Calculated properties

WAu (Pm-3m, No. 221) | r2SCAN | DOS within ~0.4 eV of E_F 1.079 states/eV per atom | alloy formation energy referenced to the Im-3m phases of gold and tungsten 878.1 meV atom⁻¹